tetragonal AlAgMn2 [P4/mmm, No. 123], spin polarisation off
functional: DFT-LDA
density of states within about 0.4 eV of the Fermi energy: 1.692 states/eV per atom

orthorhombic Mo3NbS8 [Imm2, No. 44], biaxial ε_∥ = +0.5%, (001) plane
functional: r2SCAN+rVV10
remark: doubtful
density of states within about 0.4 eV of the Fermi energy: 0.228 states/eV per atom

trigonal NbHf5C2N4 [P-3m1, No. 164]
functional: PW91
density of states within about 0.4 eV of the Fermi energy: 0.290 states/eV per atom

ZrMo2ReS8 [P3m1]
functional: PBE+D3(BJ)
remark: doubtful
density of states within about 0.4 eV of the Fermi energy: 0.289 states/eV per atom

trigonal WNb6C2N5 [P3m1, No. 156], biaxial ε_∥ = +1.5%, (0001) plane
functional: PW91
density of states within about 0.4 eV of the Fermi energy: 0.306 states/eV per atom

tetragonal Ni9PtFe2 [P4/mmm, No. 123], biaxial ε_∥ = +1%, (001) plane
functional: DFT (PBE)
density of states within about 0.4 eV of the Fermi energy: 1.056 states/eV per atom
spin polarization near E_F: -52.14 %
max. atomic spin moment m_s: 2.828 Bohr magnetons

trigonal Mo3TaSeTe7 [P3m1, No. 156]
functional: rev-vdW-DF2
remark: doubtful
density of states within about 0.4 eV of the Fermi energy: 0.285 states/eV per atom

monoclinic WNbO4 [P21/c, No. 14], under 4 GPa
functional: PW91
density of states within about 0.4 eV of the Fermi energy: 0.920 states/eV per atom

orthorhombic Ni3CoSi8 [Cmmm, No. 65], under uniaxial strain of +4.5% in the [010] direction, other dimensions fixed
functional: DFT-LDA
density of states within about 0.4 eV of the Fermi energy: 0.235 states/eV per atom

Cu12AlZnBi2 [P-6m2], -1.6% uniaxial strain along [11-20]
functional: r2SCAN meta-GGA
density of states within about 0.4 eV of the Fermi energy: 0.301 states/eV per atom

tetragonal Cu4Ag2PtNi [P4/mmm, No. 123], biaxial ε_∥ = +2.4%, (001) plane
functional: DFT (PBE)
density of states within about 0.4 eV of the Fermi energy: 0.458 states/eV per atom

NbSn2 [Fddd], +1% uniaxial strain along [010]
functional: DFT-LDA
density of states within about 0.4 eV of the Fermi energy: 0.520 states/eV per atom
strain energy: 0.896 meV atom⁻¹
applied uniaxial stress (σ > 0 for tension): 1.338 GPa

Ti3W3Al2C4 [P3m1]
functional: DFT (PBEsol)
density of states within about 0.4 eV of the Fermi energy: 0.378 states/eV per atom

orthorhombic Mo2C
functional: r2SCAN meta-GGA
density of states within about 0.4 eV of the Fermi energy: 0.550 states/eV per atom

monoclinic MoWO5 [C2/m, No. 12], C2/m ordered phase, 71% dissimilar pairs
functional: DFT (PBEsol)
density of states within about 0.4 eV of the Fermi energy: 0.334 states/eV per atom
relative energy vs. Amm2 ordering: -0.997 meV atom⁻¹

RuGe2 [Cmce], -1% biaxial strain in the (001) plane
functional: DFT (PBEsol)
density of states within about 0.4 eV of the Fermi energy: 0.591 states/eV per atom
strain energy: 1.536 meV atom⁻¹
mean in-plane stress σ_∥ (positive = tensile): -1.233 GPa

monoclinic Cr2Ti5N7 [C2/m, No. 12], C2/m ordered phase, 33% dissimilar pairs
functional: r2SCAN meta-GGA
density of states within about 0.4 eV of the Fermi energy: 0.376 states/eV per atom
spin polarization near E_F: -8.34 %
max. atomic spin moment m_s: 2.480 Bohr magnetons

orthorhombic Al2Os [Immm, No. 71]
functional: DFT-LDA
density of states within about 0.4 eV of the Fermi energy: 0.669 states/eV per atom
max. atomic spin moment m_s: 0.000 Bohr magnetons

Nb2WCN2 [Amm2]
functional: vdW-DF-cx
density of states within about 0.4 eV of the Fermi energy: 0.132 states/eV per atom

RuCo4Si10 [C2/m], at 2 GPa
functional: WC
density of states within about 0.4 eV of the Fermi energy: 0.318 states/eV per atom

W2GeSiO8 [P-4m2]
functional: DFT (PBEsol)
remark: doubtful
density of states within about 0.4 eV of the Fermi energy: 0.458 states/eV per atom

tetragonal FeBe12 [I4/mmm, No. 139], fixed Be12Ti cell
functional: DFT (PBE)
density of states within about 0.4 eV of the Fermi energy: 0.228 states/eV per atom
spin polarization near E_F: -10.55 %

tetragonal ScNaN2I2 [P4/mbm, No. 127]
functional: optB86b-vdW
density of states within about 0.4 eV of the Fermi energy: 0.370 states/eV per atom

Sn [Immm], at 1 GPa
functional: DFT (PBE)
density of states within about 0.4 eV of the Fermi energy: 0.503 states/eV per atom
polycrystalline shear modulus in the Voigt-Reuss-Hill approximation: 6.91 GPa
Young's modulus E in the Hill approximation: 19.86 GPa
ν_H: 0.436
aggregate compressional wave velocity V_P: 2.908 km s⁻¹
transverse acoustic velocity v_T in polycrystalline form: 0.980 km s⁻¹
experiment: Sn (I41/amd) at ambient pressure: shear modulus = 18.4 GPa (cast), Young's modulus = 55 GPa (polycrystal, rolled), Poisson's ratio = 0.33 (293 K, annealed), longitudinal speed of sound = 3.32 km/s (293 K, isotropic solid), transverse speed of sound = 1.67 km/s (298 K)